When orthorhombic CrFeAs2 (space group Pmc2_1) is calculated with SevenNet-l3i5 (machine-learned potential) (remark: doubtful: it relaxed to a cell whose proportions differ from the given one's by over 8%), the volume is 14 Å³/atom.